Simulation summary

NaSnBrCl₂ (P2₁/m)
functional: r2SCAN+rVV10
mean Bader basin volume (Na): 10.2 Å³
mean Bader basin volume (Sn): 23.8 Å³
mean Bader basin volume (Br): 43.4 Å³
mean Bader basin volume (Cl): 30.0 Å³